Calculated properties

DFT (PBEsol) run on wurtzite Al0.67Sc0.33N with Zn on 2.08% of the cation sites and Ti on 2.08% of the cation sites, stress-free, one quasi-random Al30Sc16TiZnN48 cell, single domain (remark: the same calculation in r2SCAN+rVV10 missed its lab check) finished: piezoelectric charge constant d33 = 34.3 pm/V, piezoelectric charge constant d31 = -12.0 pm/V, piezoelectric charge constant d15 = -2.5 pm/V, effective piezoelectric coefficient d33,f of a clamped film along c = 16.20 pm/V
hybrid DFT (HSE06) run on (Li, P)-codoped w-AlN with Li on 4.17% and P on 4.17% of cation sites, 0 GPa, Al₄₄Li₂P₂N₄₈ quasirandom supercell, single configuration, one polar domain (remark: the same calculation in r2SCAN+rVV10 missed its lab check) finished: piezoelectric charge constant d33 = 5.6 pm/V, piezoelectric charge constant d31 = -2.3 pm/V, piezoelectric charge constant d15 = -2.6 pm/V, effective piezoelectric coefficient d33,f of a clamped film along c = 4.27 pm/V
DFT (r2SCAN) run on wurtzite AlN with Gd on 41.7% of the cation sites, stress-free, one quasi-random Al28Gd20N48 cell, single domain (remark: the same calculation in r2SCAN+rVV10 missed its lab check) finished: piezoelectric charge constant d33 = 18.3 pm/V, piezoelectric charge constant d31 = -8.7 pm/V, piezoelectric charge constant d15 = -7.0 pm/V, effective piezoelectric coefficient d33,f of a clamped film along c = 8.78 pm/V
DFT (LDA) run on wurtzite-type Al₀.₈₃Sc₀.₁₇N with gallium substituted on 16.7% of the cation sites, 0 GPa, Al₃₂Sc₈Ga₈N₄₈ quasirandom supercell, single configuration, one polar domain (remark: the same calculation in r2SCAN+rVV10 missed its lab check) finished: piezoelectric charge constant d33 = 10.4 pm/V, piezoelectric charge constant d31 = -4.2 pm/V, piezoelectric charge constant d15 = -3.4 pm/V, effective piezoelectric coefficient d33,f of a clamped film along c = 6.68 pm/V
DFT (PBEsol) run on (In, Y)-codoped w-AlN with In on 8.33% and Y on 8.33% of cation sites, 0 GPa, Al₄₀In₄Y₄N₄₈ quasirandom supercell, single configuration, one polar domain (remark: the same calculation in r2SCAN+rVV10 missed its lab check) finished: piezoelectric charge constant d33 = 7.8 pm/V, piezoelectric charge constant d31 = -3.3 pm/V, piezoelectric charge constant d15 = -4.3 pm/V, effective piezoelectric coefficient d33,f of a clamped film along c = 5.34 pm/V
r2SCAN+rVV10 run on Pca21-phase HfO₂ doped with 12.5% La and 6.25% Ti (cation-site basis) and containing 3.12% compensating O vacancies (O-site basis), at zero stress, single quasirandom Hf₂₆La₄Ti₂O₆₂ supercell without domain walls, tensor axes: 1 long axis, 3 along P (P = 0 in fluorite) (remark: not checked against measurements; the polar phase is strongly distorted; uncertain, as one strain is very soft; functionals disagree widely) finished: piezoelectric charge constant d33 = -3.0 pm/V
r2SCAN+rVV10 run on (Zn, Nb)-codoped w-GaN with Zn on 25% and Nb on 12.5% of cation sites, 0 GPa, Ga₃₀Zn₁₂Nb₆N₄₈ quasirandom supercell, single configuration, one polar domain (remark: this method missed its lab check) finished: piezoelectric charge constant d33 = 5.2 pm/V, piezoelectric charge constant d31 = -2.2 pm/V, piezoelectric charge constant d15 = -3.0 pm/V, effective piezoelectric coefficient d33,f of a clamped film along c = 3.62 pm/V
hybrid DFT (HSE06) run on Pca21-phase Hf₀.₅Zr₀.₅O₂ doped with 6.25% Y and 6.25% Gd (cation-site basis) and containing 3.12% compensating O vacancies (O-site basis), at zero stress, single quasirandom Hf₁₄Zr₁₄Y₂Gd₂O₆₂ supercell without domain walls, tensor axes: 1 long axis, 3 along P (P = 0 in fluorite) (remark: not checked against measurements) finished: piezoelectric charge constant d33 = -0.5 pm/V, piezoelectric charge constant d31 = 0.2 pm/V, piezoelectric charge constant d32 = -2.7 pm/V, piezoelectric charge constant d15 = 1.8 pm/V, piezoelectric charge constant d24 = 8.4 pm/V, effective piezoelectric coefficient d33,f of a clamped film along c = -1.35 pm/V
DFT (r2SCAN) run on polar Pca2₁ HfO₂ containing Bi on 6.25% of cation sites together with compensating O-site vacancies on 1.56% of O sites, at zero stress, single quasirandom Hf₃₀Bi₂O₆₃ supercell without domain walls, tensor axes: 1 long axis, 3 along P (P = 0 in fluorite) (remark: not checked against measurements) finished: piezoelectric charge constant d33 = -1.3 pm/V, piezoelectric charge constant d31 = -4.8 pm/V, piezoelectric charge constant d32 = -2.0 pm/V, piezoelectric charge constant d15 = -4.7 pm/V, piezoelectric charge constant d24 = 6.2 pm/V, effective piezoelectric coefficient d33,f of a clamped film along c = -3.27 pm/V
DFT (r2SCAN) run on Pca21-phase HfO₂ doped with 12.5% Al and 6.25% Ti (cation-site basis) and containing 3.12% compensating O vacancies (O-site basis), at zero stress, single quasirandom Hf₂₆Al₄Ti₂O₆₂ supercell without domain walls, tensor axes: 1 long axis, 3 along P (P = 0 in fluorite) (remark: not checked against measurements; the polar phase is strongly distorted; uncertain, as one strain is very soft) finished: piezoelectric charge constant d33 = -5.0 pm/V, piezoelectric charge constant d31 = -8.2 pm/V, piezoelectric charge constant d32 = -0.1 pm/V, piezoelectric charge constant d15 = -14.9 pm/V, piezoelectric charge constant d24 = 11.1 pm/V
DFT (PBEsol) run on (Zn, V)-codoped w-AlN with Zn on 16.7% and V on 8.33% of cation sites, 0 GPa, Al₃₆Zn₈V₄N₄₈ quasirandom supercell, single configuration, one polar domain (remark: the same calculation in r2SCAN+rVV10 missed its lab check; the gap is narrow, which makes responses unsure) finished: piezoelectric charge constant d33 = 6.6 pm/V, piezoelectric charge constant d31 = -2.7 pm/V, piezoelectric charge constant d15 = -2.8 pm/V, effective piezoelectric coefficient d33,f of a clamped film along c = 4.69 pm/V
DFT (LDA) run on polar Pca2₁ ZrO₂ containing Yb on 12.5% of cation sites together with compensating O-site vacancies on 3.12% of O sites, at zero stress, single quasirandom Zr₂₈Yb₄O₆₂ supercell without domain walls, tensor axes: 1 long axis, 3 along P (P = 0 in fluorite) (remark: not checked against measurements; the polar phase is strongly distorted; uncertain, as one strain is very soft; functionals disagree widely; the atoms moved further after the cell was relaxed, which leaves some stress) finished: piezoelectric charge constant d33 = 2.7 pm/V
DFT (LDA) run on wurtzite-type Al₀.₇₅Sc₀.₂₅N doped with silicon on 8.33% of the cation sites and carbon on 8.33% of the anion sites, 0 GPa, Al₃₂Sc₁₂Si₄C₄N₄₄ quasirandom supercell, single configuration, one polar domain (remark: the same calculation in r2SCAN+rVV10 missed its lab check) finished: piezoelectric charge constant d33 = 20.4 pm/V, piezoelectric charge constant d31 = -7.2 pm/V, piezoelectric charge constant d15 = -2.5 pm/V, effective piezoelectric coefficient d33,f of a clamped film along c = 11.90 pm/V
r2SCAN+rVV10 run on wurtzite Zn₀.₆₇Mg₀.₃₃O doped with Sn (2.08% of cation sites), charge-compensated by cation vacancies (2.08% of cation sites), 0 GPa, Zn₃₀Mg₁₆SnO₄₈ quasirandom supercell, single configuration, one polar domain (remark: this method missed its lab check; uncertain, as one strain is very soft; linear only in small strains; functionals disagree widely) finished: piezoelectric charge constant d33 = 61.7 pm/V
DFT (r2SCAN) run on polar orthorhombic (Pca21) HfO2 with Ca on 6.25% of the cation sites and Mo on 6.25% of the cation sites, stress-free, one quasi-random Hf28Ca2Mo2O64 cell, single domain, axis 1 the long one and 3 along the polarization as counted from fluorite (remark: not checked against measurements) finished: piezoelectric charge constant d33 = -1.9 pm/V, piezoelectric charge constant d31 = -7.7 pm/V, piezoelectric charge constant d32 = -2.0 pm/V, piezoelectric charge constant d15 = -4.9 pm/V, piezoelectric charge constant d24 = 7.9 pm/V, effective piezoelectric coefficient d33,f of a clamped film along c = -4.24 pm/V
DFT (r2SCAN) run on wurtzite-type GaN doped with beryllium on 4.17% of the cation sites and oxygen on 4.17% of the anion sites, 0 GPa, Ga₄₆Be₂N₄₆O₂ quasirandom supercell, single configuration, one polar domain (remark: the same calculation in r2SCAN+rVV10 missed its lab check) finished: piezoelectric charge constant d33 = 2.5 pm/V, piezoelectric charge constant d31 = -1.1 pm/V, piezoelectric charge constant d15 = -2.0 pm/V, effective piezoelectric coefficient d33,f of a clamped film along c = 1.99 pm/V